DFT results

Q: What does r²SCAN+rVV10 give for CsBO₂ (R-3c)?
A: The theoretical density is 4.00 g/cm3, the energy relative to competing phases is -41 meV atom⁻¹ and the cohesive energy (E_coh) is 5.66 eV per atom.
In the lab, CsBO2 (cubic) shows a density of 3.7 g/cm³ (approximate).

Task: estimate the r²SCAN+rVV10 result for ReW₂VZr₂O₁₆ (P-1).
Answer: theoretical density 6.30 g/cm3, energy relative to competing phases 84 meV atom⁻¹ and cohesive energy (E_coh) 6.50 eV per atom

Task: estimate the r²SCAN+rVV10 result for Zn₃CsI₇ (P3m1).
Answer: theoretical density 4.76 g/cm3, energy relative to competing phases 40 meV atom⁻¹ and cohesive energy (E_coh) 2.31 eV per atom

Task: estimate the DFT-r2SCAN result for Ta₇C₈ (Fm-3m).
Answer: theoretical density 12.94 g/cm3, energy relative to competing phases 205 meV atom⁻¹, cohesive energy (E_coh) 8.18 eV per atom and electronic DOS g(E_F) 0.20 per eV per atom

Q: What does DFT-PBEsol give for ZnTa₂C (P-3m1)?
A: The theoretical density is 13.04 g/cm3, the energy relative to competing phases is 44 meV atom⁻¹ and the electronic DOS g(E_F) is 0.40 per eV per atom.

Q: What does r²SCAN+rVV10 give for ScHfBi2 (P-3m1)?
A: The theoretical density is 9.98 g/cm3, the energy relative to competing phases is 27 meV atom⁻¹, the cohesive energy (E_coh) is 4.55 eV per atom and the electronic DOS g(E_F) is 0.46 per eV per atom.

Q: What does DFT-r2SCAN give for Ir₄Pb₄O₁₃ (F-43m)?
A: The theoretical density is 11.11 g/cm3, the cohesive energy (E_coh) is 4.78 eV per atom and the electronic DOS g(E_F) is 0.346 per eV per atom.

Q: What does DFT-r2SCAN give for Ac₂LiI₃ (I4/mmm)?
A: The theoretical density is 6.14 g/cm3, the energy relative to competing phases is 96 meV atom⁻¹, the cohesive energy (E_coh) is 3.26 eV per atom and the electronic DOS g(E_F) is 0.18 per eV per atom.

Task: estimate the DFT-r2SCAN result for Nb₃LuO₆ (P6₃22).
Answer: theoretical density 7.32 g/cm3, energy relative to competing phases -25 meV atom⁻¹ and cohesive energy (E_coh) 7.03 eV per atom

Task: estimate the DFT-r2SCAN result for La₂BC (P4₂/m).
Answer: theoretical density 5.15 g/cm3, cohesive energy (E_coh) 5.77 eV per atom and electronic DOS g(E_F) 0.695 per eV per atom

Q: What does DFT-r2SCAN give for Pb₂RaTeSe₂ (P-3m1)?
A: The theoretical density is 7.39 g/cm3, the energy relative to competing phases is 26 meV atom⁻¹ and the cohesive energy (E_coh) is 3.52 eV per atom.

Task: estimate the r²SCAN+U result for ZnPtV2O8 (Pnnm).
Answer: theoretical density 5.58 g/cm3 and energy relative to competing phases 4 meV atom⁻¹

Task: estimate the DFT-r2SCAN result for AlGdO₃ perovskite.
Answer: theoretical density 7.45 g/cm3, energy relative to competing phases -20 meV atom⁻¹ and cohesive energy (E_coh) 6.80 eV per atom
When it is measured, the density is 7.4 g/cm³ (perovskite, theoretical full density).

Task: estimate the DFT-r2SCAN result for WPdMgO₆ (P312).
Answer: theoretical density 6.81 g/cm3, energy relative to competing phases 107 meV atom⁻¹ and cohesive energy (E_coh) 5.24 eV per atom

Q: What does DFT-r2SCAN give for Ti₉Mg₂N₁₀ (P-3m1)?
A: The theoretical density is 4.87 g/cm3, the energy relative to competing phases is 24 meV atom⁻¹, the cohesive energy (E_coh) is 6.21 eV per atom and the electronic DOS g(E_F) is 0.37 per eV per atom.

Q: What does r²SCAN+rVV10 give for MoGa6Al7Sb6As7F (R3)?
A: The theoretical density is 4.70 g/cm3, the cohesive energy (E_coh) is 3.47 eV per atom and the electronic DOS g(E_F) is 0.107 per eV per atom.

Q: What does DFT-r2SCAN give for Ni₂Zr₂Hf (P4/mbm)?
A: The theoretical density is 9.06 g/cm3, the energy relative to competing phases is 63 meV atom⁻¹, the cohesive energy (E_coh) is 5.73 eV per atom and the electronic DOS g(E_F) is 1.01 per eV per atom.

Task: estimate the r²SCAN+rVV10 result for Pr₂TeSe₂ (I-42d).
Answer: theoretical density 6.52 g/cm3

Task: estimate the r²SCAN+U result for MoNi₄Mg₁₄LiO₂₀ (P2₁/m).
Answer: theoretical density 4.43 g/cm3 and energy relative to competing phases 15 meV atom⁻¹

Q: What does B3LYP give for Al₁₅Cu₁₆AsTe₁₆S₁₆ (P1) (spin-restricted)?
A: The theoretical density is 4.38 g/cm3.

Q: What does r²SCAN+rVV10 give for TlLiO₂ (I4₁/amd)?
A: The theoretical density is 8.59 g/cm3 and the cohesive energy (E_coh) is 3.71 eV per atom.

Task: estimate the DFT-r2SCAN result for Al₂Re₁₀W₃V₅ (I4/mmm).
Answer: theoretical density 15.76 g/cm3, energy relative to competing phases 6 meV atom⁻¹, cohesive energy (E_coh) 6.81 eV per atom and electronic DOS g(E_F) 0.47 per eV per atom

Q: What does DFT-r2SCAN give for MgPbO₃ (R-3)?
A: The theoretical density is 7.61 g/cm3, the energy relative to competing phases is 21 meV atom⁻¹ and the cohesive energy (E_coh) is 4.38 eV per atom.

Q: What does DFT-r2SCAN give for Ag₂CaO₄ (I4₁/a)?
A: The theoretical density is 5.99 g/cm3, the energy relative to competing phases is -61 meV atom⁻¹ and the cohesive energy (E_coh) is 3.85 eV per atom.